Crystal  Space group  System  Functional  Remark  Result  observed
BaSrBi₂S₅  Cm  +2.4% [100]/[010] shear strain  hybrid DFT (HSE06)  -  theoretical bandgap energy 2.0 eV  -
Pt₂InSn  P4/mmm  same cell size and shape as Rh₂InSn  hybrid DFT (HSE06)  -  electronic density of states near the Fermi level (within about 0.2 eV) 0.256 states/eV per atom; average electron speed at the Fermi level 10.10 10⁵ m/s  -
Mg₄Pt₃AuGa₂  C2  +3% biaxial strain parallel to (001), zero out-of-plane strain  DFT (r2SCAN)  -  average distance from each atom to its closest neighbor 2.642 Å; min. Mg–1NN distance 2.808 Å; longest center-to-vertex distance in the Mg coordination polyhedron 3.361 Å  -
NaLi₂Ac₃Sb₃H₃  R3  -  AK13  -  harmonic average of the effective mass of holes over crystal directions 0.704 m0  -
WPdNi₄  F-43m  -  DFT (r2SCAN)  -  heat of formation 0.0 eV per atom  -
Mg₂Y₆Ga₃Si  I4mm  -  MS-B86bl  -  cell volume per atom 24 Å^3/atom  -
Be₂Zr  P6/mmm  -  MS-B86bl  -  heat of formation -0.2 eV per atom  -
YPd₄Ag  F-43m  -  WC  -  heat of formation -0.5 eV per atom  -
Ta2CN  P3m1  -  TPSS  -  electronic density of states near the Fermi level (within about 0.2 eV) 0.574 states/eV per atom; average electron speed at the Fermi level 3.465 10⁵ m/s  -
Mo₂Co  I4/mcm  -  EAM (force field)  -  elastic tensor component C44 131.9 GPa; VRH Poisson's ratio 0.284; polycrystalline longitudinal sound velocity 6.592 km s⁻¹; transverse sound velocity v_t of the polycrystalline aggregate 3.618 km s⁻¹; θ_D from elastic constants 494.5 K  -
Al₃NAs₂  Imm2  -  DFT (r2SCAN)  -  ρ_calc 3.810 g cm⁻³; average distance from each atom to its closest neighbor 2.098 Å; a-axis lattice constant 3.694 Å; b 11.22 Å; lattice parameter c 5.148 Å; average distance from the Al site to the atoms in its nearest-neighbour shell 1.989 Å  -
A15 V3Ga  Pm-3n  -  DFT (r2SCAN)  -  theoretical bandgap energy 0.0 eV  band gap 0 eV (β, Cr3Si type, a metal, no gap)
HfV₂C₂  R-3m  -  DFT (PBEsol)  without LO-TO splitting  highest Γ-point phonon frequency 638 1/cm  -
TiSiC₂  R3m  at a pressure of 12 GPa  DFT (PBEsol)  -  volume change -5.530 %  -
K3In2I5  C2/m  -  DFT (PBEsol)  without LO-TO splitting  highest Γ-point phonon frequency 118 1/cm  -
ordered Hg₀.₇₅Zn₀.₂₅Te  Pm  -  DFT (r2SCAN)  -  min. optical phonon freq. at Γ (imag. as negative) 13.47 1/cm  -
cinnabar-type CdTe  -  -  SOGGA  -  theoretical minimum direct band gap 0.252 eV  CdTe (zincblende, F-43m): band gap 1.56 eV (300 K)
ordered BaGe₁.₅Si₀.₅  P-6m2  -  PET-OMAD-S (machine-learned potential)  -  cell volume per atom 27 Å^3/atom  -
half-Heusler HfRhBi  -  -  DFT-LDA  -  effective mass of electrons 0.17 m0  -
BaGa₂Se₄  I4/m  -  DFT (r2SCAN)  -  ρ_calc 4.842 g cm⁻³; average distance from each atom to its closest neighbor 2.551 Å; a-axis lattice constant 8.160 Å; lattice parameter c 6.105 Å; mean bond length between the Ga site and its 4 nearest neighbours 2.421 Å  BaGa2Se4 (SrAl2Se4 type, Cccm): density 4.78 g/cm³ (directly measured density)
NbTiZnIn  P4mm  -  hybrid DFT (HSE06)  -  min. optical phonon freq. at Γ (imag. as negative) 104.8 1/cm  -
MgSb₂F₁₂  P-1  -  vdW-DF2  -  cell volume per atom 14 Å^3/atom  -
Hf3Cu  P4/mmm  on the lattice of Hf3Pd  optPBE-vdW  -  theoretical bandgap energy 0.0 eV  -
MoNiAl₂  Fm-3m  biaxial ε_∥ = +2%, (001) plane  DFT-LDA  without LO-TO splitting  highest Γ-point phonon frequency 331 1/cm  -
LiBeP  P-6m2  -  DFT (PBEsol)  -  compression modulus 55 GPa  -
CdZnGa₄O₈  R3m  -  DFT (PBEsol)  -  elastic tensor component C33 277.7 GPa; elastic tensor component C44 46.89 GPa; VRH Poisson's ratio 0.353; polycrystalline longitudinal sound velocity 6.313 km s⁻¹; transverse sound velocity v_t of the polycrystalline aggregate 3.012 km s⁻¹; θ_D from elastic constants 454.3 K  -
GaAl₆BN₈  F-43m  -  PBE0  -  theoretical bandgap energy 5.2 eV  -
ordered GaP₀.₇₅As₀.₂₅  R-3m  -  DFT-LDA  -  heat of formation -0.1 eV per atom  -
TlCaRhI₆  P312  -  DFT (PBEsol)  -  θ_D from elastic constants 96.83 K  -
Ru₂CoCu  R-3m  -  hybrid DFT (HSE06)  -  electronic density of states near the Fermi level (within about 0.2 eV) 0.468 states/eV per atom; DOS spin polarization near E_F -16.36 %; largest on-site spin moment 2.200 μB  -
TiZrGe  I4/mmm  -  hybrid DFT (HSE06)  doubtful: it includes the strain energy of another functional's geometry  heat of formation -0.5 eV per atom  -
Rb2Na2MgZn3P4  Fmm2  -  PET-OMAD-S (machine-learned potential)  -  θ_D from elastic constants 246.5 K  -